Calculated properties

OFR2 predicts that P substituting for O (3-fold site) in β-HfMo2O8 [C2/c] (1 in 32) has a cell spin magnetic moment of 1 μB and a largest local magnetic moment (spin contribution) of 0.341 μB.

r²SCAN predicts that an Ir substitutional in c-Si (1 in 54) (remark: doubtful: the moment doesn't fit the electron count, so bands are partly filled on this k-mesh) has a cell spin magnetic moment of 0.750 μB and a largest local magnetic moment (spin contribution) of 0.128 μB.

LDA gives a neutral Sb vacancy (site 1 of 3) in B<sub>6</sub>P<sub>2</sub>AsSb<sub>3</sub> [P3m1] (48-atom cell) a cell spin magnetic moment of 0.941 μB and a largest local magnetic moment (spin contribution) of 0.587 μB.

GGA-PBEsol gives P substituting for O in FrSbO3 [R-3] (1 in 18) a cell spin magnetic moment of 1 μB and a largest local magnetic moment (spin contribution) of 0.565 μB.